Simulation summary

Task: estimate the harmonic transition-state theory on rev-vdW-DF2 result for the Al(CH3O)–Cl bond-breaking step Al(CH3O)Cl* → Al(CH3O)* + Cl* on Al-terminated D023-ZrAl3(110) (remark: this method missed its lab check on barriers).
Answer: log10 of the rate constant of the forward reaction in s⁻¹ at 200 °C 5.5, log10 of the rate constant of the forward reaction in s⁻¹ at 300 °C 6.7, log10 of the rate constant of the forward reaction in s⁻¹ at 400 °C 7.6 and log10 of the reverse rate constant in s⁻¹ at 300 °C, per site at unit coverages 11.3